crystal & space group & system & method & electron affinity χ [eV] \\
\hline
(110) RbClF surface & I4/mmm & 8.4 Å thin film & r2SCAN & 2.98 \\